Computed values

Within r2SCAN+rVV10, orthorhombic La2Se5Th (Pnma, orthorhombic) is found to have a minimum Th–Se interatomic distance of 2.86 Å and a minimum La–Se interatomic distance of 3.06 Å. Within r2SCAN meta-GGA, hexagonal AsSe3V3 (P63/m, hexagonal) is found to have a minimum V–Se interatomic distance of 2.50 Å and a minimum V–As interatomic distance of 2.54 Å. Within r2SCAN meta-GGA, triclinic Ba2CrHgO6 (P-1, triclinic) is found to have a minimum Cr–O interatomic distance of 1.64 Å, a minimum Hg–O interatomic distance of 1.97 Å and a minimum Ba–O interatomic distance of 2.54 Å. orthorhombic CuMgScSe3 (Cmcm, orthorhombic) was studied in r2SCAN meta-GGA, where its minimum Cu–Se interatomic distance equals 2.39 Å, its minimum Sc–Se interatomic distance equals 2.69 Å and its minimum Mg–Se interatomic distance equals 2.81 Å. Ca2AlRhO6 (C2/m) was studied in r2SCAN meta-GGA, where its minimum Al–O interatomic distance equals 1.89 Å, its minimum Rh–O interatomic distance equals 1.95 Å and its minimum Ca–O interatomic distance equals 2.30 Å. orthorhombic Ca2Sb3 (Pnna, orthorhombic) was studied in r2SCAN+rVV10, where its nearest-neighbour Sb–Sb distance equals 2.90 Å and its minimum Ca–Sb interatomic distance equals 3.21 Å. Within r2SCAN+rVV10, triclinic C11H10ClN3O (P-1, triclinic) is found to have a minimum C–H interatomic distance of 1.08 Å, a minimum C–O interatomic distance of 1.23 Å, a nearest-neighbour N–N distance of 1.29 Å, a minimum C–N interatomic distance of 1.35 Å, a nearest-neighbour C–C distance of 1.39 Å and a minimum C–Cl interatomic distance of 1.73 Å. Within r2SCAN+U, Na5Cu3HAs4O16 (P-1) is found to have a minimum H–O interatomic distance of 1.20 Å, a minimum As–O interatomic distance of 1.66 Å, a minimum Cu–O interatomic distance of 1.94 Å and a minimum Na–O interatomic distance of 2.31 Å. Within r2SCAN meta-GGA, Sr2CrPt3As4 (P-4m2) is found to have a minimum Pt–As interatomic distance of 2.52 Å, a minimum Cr–As interatomic distance of 2.62 Å and a minimum Sr–As interatomic distance of 3.34 Å. Within r2SCAN meta-GGA, hexagonal Bi2CrTi6 (P-62m, hexagonal) is found to have a minimum Ti–Cr interatomic distance of 2.50 Å and a minimum Ti–Bi interatomic distance of 2.91 Å. monoclinic CrFeO12V4 (C2, monoclinic) was studied in r2SCAN+U, where its minimum V–O interatomic distance equals 1.67 Å, its minimum Cr–O interatomic distance equals 1.94 Å and its minimum Fe–O interatomic distance equals 2.00 Å. Na2CoH2F8 (C2/m) was studied in r2SCAN+U, where its minimum H–F interatomic distance equals 0.96 Å, its minimum Co–F interatomic distance equals 1.77 Å and its minimum Na–F interatomic distance equals 2.33 Å. PrCo2Ga (P2/m) was studied in r2SCAN meta-GGA, where its minimum Co–Ga interatomic distance equals 2.42 Å and its minimum Pr–Co interatomic distance equals 3.03 Å. Within r2SCAN meta-GGA, Y2CuGa (P4/mmm) is found to have a minimum Y–Cu interatomic distance of 3.06 Å and a minimum Y–Ga interatomic distance of 3.06 Å. Within r2SCAN meta-GGA, tetragonal AuCaMg (I4/mmm, tetragonal) is found to have a minimum Mg–Au interatomic distance of 2.84 Å and a minimum Ca–Au interatomic distance of 3.15 Å. orthorhombic erbium pentaphosphate was studied in r2SCAN meta-GGA, where its minimum P–O interatomic distance equals 1.46 Å and its minimum Er–O interatomic distance equals 2.24 Å.